Calculated properties

We ran Stillinger-Weber (force field) on Hg4ZnSeTe4 (space group I-4) and found that its elastic stiffness constant C44 is 19.00 GPa, its νH is 0.343, its longitudinal sound velocity vl (polycrystalline) is 2.953 km/s, its aggregate shear-wave velocity VS is 1.444 km/s and its Debye temperature (elastic) is 153.0 K. When Ga2AlSbN2As2 (space group P3m1) is calculated with MACE-MPA-0 (machine-learned potential), the ΔHf is -0.13 eV atom⁻¹. We ran GGA-PBEsol on Ru3AuAlB7 (space group Pm) (+2% biaxial strain in the (001) plane) and found that its density of states within about 0.4 eV of the Fermi energy is 0.297 states/eV per atom and its mean in-plane stress (negative in compression) is 6.837 GPa. When Al3P2As (space group P3m1) is calculated with GGA-PBEsol, the bulk modulus is 82 GPa. We ran GGA-PBEsol on FeRhNiAl (space group Pmmm) and found that its density of states within about 0.2 eV of the Fermi energy is 0.954 states/eV per atom, its average electron speed at the Fermi level is 2.522 10⁵ m/s, its spin polarization near the Fermi level is -68.90 % and its largest local spin magnetic moment μ_spin is 2.816 μ_B. When GeSi3O8 (space group P312) (P312 order with 38% unlike pairs) is calculated with GGA-PBEsol, the density is 2.414 g/cm^3, the mean distance to the closest neighbouring atom is 1.630 Å, the cell length a is 5.084 Å and the unit-cell edge length c is 17.51 Å. We ran GGA-PBEsol on GeSn3O8 (space group Pmmm) and found that its V/N is 10.5 Å3/atom. We ran GGA-PBEsol on Ge5Si7 (space group Cm) (-1% biaxial strain in the (001) plane) and found that its hole effective mass mh* harmonically averaged over directions is 0.165 mₑ. When HgZnTe2 (space group P-4m2) is calculated with GGA-PBEsol, the lowest optical-branch frequency at the BZ center (negative for an imaginary mode) is 31.14 cm^-1. We ran GGA-PBEsol on Mg4CdO5 (space group Immm) (at 2 GPa) and found that its cell length a is 3.027 Å, its lattice constant b is 4.341 Å, its unit-cell edge length c is 15.32 Å, its density is 4.777 g/cm^3, its mean distance to the closest neighbouring atom is 2.094 Å and its minimum first-shell coordination distance d_min of Mg is 2.051 Å. When NiMnSSe (space group R3m) is calculated with GGA-PBEsol, the ΔHf is -0.32 eV atom⁻¹. We ran r²SCAN on a two-dimensional structure of ScCl3 (on the lattice of FeCl3) and found that its hole effective mass mh* harmonically averaged over directions is 0.780 mₑ. When HfNbN2 (space group P-6m2) is calculated with MACE-MPA-0 (machine-learned potential), the lowest optical-branch frequency at the BZ center (negative for an imaginary mode) is 143.6 cm^-1. We ran r2SCAN+D3(BJ) on W2Mo2SSe7 (space group Pm) (+4.5% biaxial strain in the (001) plane, other dimensions held) and found that its me* is 0.52 mₑ. We ran GGA-PBEsol on Ga4P3As (space group Amm2) (+0.75% uniaxial strain along [100]) (remark: doubtful) and found that its static dielectric constant is 13.4. We ran PET-OMat-S (machine-learned potential) on antifluorite K2OsBr6 (+2% uniaxial strain along [001]) and found that its strain energy is 0.422 meV atom⁻¹ and its axial stress under uniaxial loading (tensile positive) is 0.202 GPa. When KLaHf2O6 (space group P4/mmm) is calculated with HSE06, the calculated Eg (direct) is 5.183 eV. When InAl2BN4 (space group Pm) is calculated with GGA-PBEsol, the me* is 0.29 mₑ. When InBPAs (space group Pm) is calculated with MACE-MPA-0 (machine-learned potential), the V/N is 19.5 Å3/atom. We ran GGA-PBE on Pb2HfTiO6 (space group Pmm2) (remark: doubtful) and found that its me* is 1.16 mₑ. When InC (space group P63/mmc) is calculated with GGA-PBEsol, the density of states within about 0.2 eV of the Fermi energy is 0.447 states/eV per atom and the average electron speed at the Fermi level is 6.099 10⁵ m/s. We ran PET-OMat-S (machine-learned potential) on Pt2Ni2GeSi3 (space group Pm) (-1.6% biaxial strain in the (001) plane) and found that its V/N is 13.9 Å3/atom. When Na3AsSe4 (space group P-421c) (+0.75% biaxial strain in the (001) plane) is calculated with GGA-PBEsol, the hole effective mass mh* harmonically averaged over directions is 0.724 mₑ, the strain energy is 0.137 meV atom⁻¹ and the mean in-plane stress (negative in compression) is 0.293 GPa. When a two-dimensional structure of Mo3S5Te (+2% biaxial strain in its plane) is calculated with HSE06@PBE, the calculated Eg (direct) is 1.908 eV.